Calculated properties

According to Meep, on r²SCAN with the gap of HSE06, Lu2MgS4 (Fd-3m) has a flat-lens zone efficiency η under 532 nm illumination of 50.9 %.
At the hybrid DFT (HSE06) level, SrGe2O5 (Cmce) shows a calculated E_g^dir of 4.12 eV and a calculated band gap in the presence of spin-orbit coupling of 4.11 eV.